Computed values

Crystal & Space group & Theory & Result \\
\hline
MgGaSnS₄ & Imma & r2SCAN & quadrupole coupling size (Ga) 13.1 MHz; highest NQR line (Ga) 7.08 MHz; field gradient Vzz (Sn) -1.75 ×10²¹ V/m²; field gradient's asymmetry (Sn) 0.36 \\
La₂CoPdN & P4/mmm & r2SCAN & quadrupole coupling size (Co) 85.4 MHz; highest NQR line (Co) 18.2 MHz; field gradient Vzz (N) 0.26 ×10²¹ V/m²; field gradient's asymmetry (N) 0.31; quadrupole coupling size (N) 0.127 MHz; highest NQR line (N) 0.105 MHz \\
CaTaIr₂Al & I-4m2 & r2SCAN & quadrupole coupling size (Ta) 507 MHz; highest NQR line (Ta) 109 MHz; field gradient Vzz (Al) 0.84 ×10²¹ V/m²; field gradient's asymmetry (Al) 0.00; quadrupole coupling size (Al) 2.98 MHz; highest NQR line (Al) 0.893 MHz \\
Ba₂La₂Cu₂Fe₂O₁₁ & P4mm & r²SCAN+U & quadrupole coupling size (La) 12.7 MHz; highest NQR line (La) 2.73 MHz \\
Ba₂USbSe₆ & P2₁/c & r²SCAN+rVV10 & quadrupole coupling size (Sb) 23.6 MHz; highest NQR line (Sb) 6.43 MHz \\
Mg3Bi & P63/mmc & r2SCAN & quadrupole coupling size (Bi) 126 MHz; highest NQR line (Bi) 21.0 MHz \\
La₃ScMg & C2/m & r2SCAN & quadrupole coupling size (Mg) 3.50 MHz; highest NQR line (Mg) 1.03 MHz \\
MnSbTe & P3m1 & r²SCAN+rVV10 & quadrupole coupling size (Sb) 162 MHz; highest NQR line (Sb) 48.6 MHz; field gradient Vzz (Te) 11.3 ×10²¹ V/m²; field gradient's asymmetry (Te) 0.00 \\
Tb2MgPd2 & P4/mbm & r2SCAN & quadrupole coupling size (Pd) 124 MHz; highest NQR line (Pd) 35.4 MHz \\
BaZn₃V₂O₈(OH)₂ & R-3m & r2SCAN & quadrupole coupling size (Zn) 25.6 MHz; highest NQR line (Zn) 7.60 MHz; field gradient Vzz (V) -0.35 ×10²¹ V/m²; field gradient's asymmetry (V) 0.00; quadrupole coupling size (V) 0.442 MHz; highest NQR line (V) 0.095 MHz \\
Ba₂Cu₂USe₅ & C2/m & r²SCAN+rVV10 & quadrupole coupling size (Cu) 9.70 MHz; highest NQR line (Cu) 4.90 MHz \\
LiClO₄ & Pnma & r2SCAN & quadrupole coupling size (Cl) 1.66 MHz; highest NQR line (Cl) 0.857 MHz \\
Na₃GaNp₃S₈ & R-3m & r2SCAN & quadrupole coupling size (Ga) 2.55 MHz; highest NQR line (Ga) 1.27 MHz \\
LaMnRuAs₂ & I-4m2 & r2SCAN & quadrupole coupling size (Mn) 24.6 MHz; highest NQR line (Mn) 7.32 MHz; field gradient Vzz (Ru) 5.00 ×10²¹ V/m²; field gradient's asymmetry (Ru) 0.10; quadrupole coupling size (Ru) 55.6 MHz; highest NQR line (Ru) 16.7 MHz \\
Ce₂Hf₂O₅S₂ & I4/mmm & r2SCAN & quadrupole coupling size (S) 0.594 MHz; highest NQR line (S) 0.307 MHz \\
K₃LaGe₂O₇ & P6₃/mmc & r2SCAN & quadrupole coupling size (Ge) 32.8 MHz; highest NQR line (Ge) 5.46 MHz \\
MgIn2 & Immm & r2SCAN & quadrupole coupling size (In) 52.7 MHz; highest NQR line (In) 8.04 MHz \\
HfCuAl₂ & Cmcm & r2SCAN & quadrupole coupling size (Cu) 20.7 MHz; highest NQR line (Cu) 11.4 MHz; field gradient Vzz (Al) 1.20 ×10²¹ V/m²; field gradient's asymmetry (Al) 0.40; quadrupole coupling size (Al) 4.26 MHz; highest NQR line (Al) 1.24 MHz \\
SrPdZn₂ & R-3m & r2SCAN & quadrupole coupling size (Pd) 88.0 MHz; highest NQR line (Pd) 26.4 MHz; field gradient Vzz (Zn) 8.73 ×10²¹ V/m²; field gradient's asymmetry (Zn) 0.00; quadrupole coupling size (Zn) 25.7 MHz; highest NQR line (Zn) 7.72 MHz \\
Pd₆InGa & P4/mmm & r2SCAN & quadrupole coupling size (Ga) 1.34 MHz; highest NQR line (Ga) 0.671 MHz \\
Ba₄TiAs₄ & P4₂/nmc & r²SCAN+rVV10 & quadrupole coupling size (Ti) 6.32 MHz; highest NQR line (Ti) 1.35 MHz; field gradient Vzz (As) -3.97 ×10²¹ V/m²; field gradient's asymmetry (As) 0.98; quadrupole coupling size (As) 29.8 MHz; highest NQR line (As) 17.1 MHz \\
La2Ir3PdGa4 & P-4m2 & r2SCAN & quadrupole coupling size (Pd) 153 MHz; highest NQR line (Pd) 46.0 MHz \\
C₁₂H₈Cl₃NO₂S & P-1 & r²SCAN+rVV10 & quadrupole coupling size (S) 8.51 MHz; highest NQR line (S) 4.29 MHz \\
BaIrPdIn₂ & P4/nmm & r2SCAN & quadrupole coupling size (Pd) 125 MHz; highest NQR line (Pd) 37.6 MHz \\